We ran r2SCAN+rVV10 on rhombohedral BaNiF6(11-20) deposited on tetragonal AlInP2(100) [zincblende (110)] and found that its work of separation is 1.00 J/m², its shortest distance across is 1.63 Å and its interface dipole is 1.57 eV.
When cubic BAs(110) deposited on tetragonal BaTiO3(110) is calculated with r2SCAN+rVV10, the work of separation is 1.47 J/m², the shortest distance across is 1.42 Å and the interface dipole is 1.41 eV.
When tetragonal FePd(101) deposited on zircon-type TaBO4(110) is calculated with r2SCAN+rVV10, the shortest distance across is 2.00 Å and the interface dipole is -0.45 eV.
When the Ti3SiC2/ZnTe(001) interface is calculated with r2SCAN with HSE06 band edges (remark: this method failed a lab check: a barrier's change between two contacts on one III–V crystal; this method failed a lab check: a barrier's change between two nitrides or other such compounds on Si or Ge), the electron barrier is 0.92 eV and the hole barrier is 1.04 eV.
When a bilayer with HfSSe on top of WSTe is calculated with r2SCAN+rVV10 (remark: unreliable, as it has next to no gap), the binding energy is 16.41 meV/Å², the spacing is 3.734 Å and the interface dipole is 0.40 eV.
We ran a dielectric-dependent hybrid+SOC on the La0.5Bi0.5Sc0.25In0.75O3–BiSc0.25In0.75O3 heterointerface (substrate: La0.5Bi0.5Sc0.25In0.75O3(001)) (remark: this method failed a lab check: barrier for electrons) and found that its electron barrier from the first layer into the second is -0.344 eV.
When the Hf2Si/Si(111) interface, with segregated In is calculated with r²SCAN, the interface energy is 1.03 J/m².
We ran r2SCAN+rVV10 on orthorhombic ScGe(010) deposited on zinc-blende BeTe(110) and found that its shortest distance across is 2.62 Å and its interface dipole is -1.41 eV.
We ran r2SCAN+rVV10 on Sr(111) on TaN-ended Ta2N(−12−11) (ε-Fe2N structure) and found that its spacing is 2.78 Å.
When F-43m CuCl(110) on I-42d ZnSiAs2(110) is calculated with HSE (remark: this method missed its lab check), the valence offset (film less substrate) is -0.51 eV and the conduction offset (film less substrate) is 0.15 eV.
We ran r²SCAN on the TiSi/AlN(0001) interface and found that its interface energy is 2.83 J/m².
We ran r2SCAN+rVV10 on I4/mmm Ba2PbO4(001) on Fm-3m K2SnCl6(100) and found that its work of separation is 0.33 J/m², its shortest distance across is 2.51 Å and its interface dipole is 0.31 eV.